DFT results

With LAK on r2SCAN geometries, we obtain for a Zn atom (bonded to 5 O at 1.99 to 2.32 Å) in low-density a-InGaZnO₄ (ρ = 5.53 g/cm³) (defect-free, melt-quenched sample 1) (remark: such values missed their lab check; a learned potential made the glass) a quadrupole coupling C_Q of ⁶⁷Zn of 28.9 MHz.